formula  symmetry  system  method  remark  calculated band gap Eg [eV]
O8 Ti3 Zr1  P2, No. 3  at p = 5 GPa  GFN1-xTB (tight binding)  -  1.86
O2 Pb1 Sn1  P4mm, No. 99  -  HSE06@PBE  -  1.38
In6 Mo1 Ta1  P4/mmm, No. 123  (100) in-plane biaxial strain of +1.5%  DFT (PBE)  -  0.00
tetragonal barium metaplumbate  I4/mcm, No. 140  -  WC  doubtful: the gap is so narrow that the bands may be crossed or inverted  0.06